Ti(N(CH3)2)4 adsorbed on Si-terminated C54-TiSi2(111) precovered with 13.2 H per nm² (1.82 nm² cell) was studied in rev-vdW-DF2 (remark: the surface itself rearranges; the layer rearranges into a lower form than its reference; the layer has a lower arrangement that the search missed; the search may have missed a lower arrangement of the layer; may include a further rebuilding of the surface), where its shortest bond from adsorbate N to surface Si equals 1.93 Å, its longest Ti-N bond length within the adsorbate equals 2.20 Å and its longest C-N bond length within the adsorbate equals 1.49 Å. Within rev-vdW-DF2, SiH3N(CH3)2 adsorbed on Ni/Si-terminated NiSi(111) precovered with 1.9 (EtCp) per nm² (1.54 nm² cell) is found to have a shortest bond from adsorbate N to surface Si of 2.06 Å, a longest C-N bond length within the adsorbate of 1.50 Å, a N-Si bond length within the adsorbate of 1.84 Å and a longest Si-H bond length within the adsorbate of 1.50 Å. SiH<sub>3</sub>N(CH<sub>3</sub>)<sub>2</sub> adsorbed on the Si-terminated Mo<sub>3</sub>Si(110) surface precovered with 8.9 Si atoms/nm² (1.35 nm² cell) was studied in rev-vdW-DF2, where its shortest bond from adsorbate N to surface Si equals 1.97 Å, its longest C-N bond length within the adsorbate equals 1.50 Å, its N-Si bond length within the adsorbate equals 1.86 Å and its longest Si-H bond length within the adsorbate equals 1.49 Å. Within r2SCAN+rVV10, atomic N adsorbed on β-Si3N4(0001) with 6.0 Cl and 6.0 NH per nm² (coverage 0.67 per nm²) (remark: at best metastable, as a reacted form is lower in r2SCAN+rVV10; a bond of the surface opens) is found to have a shortest bond from adsorbate N to surface Si of 1.70 Å and a shortest bond from adsorbate N to surface N of 1.33 Å.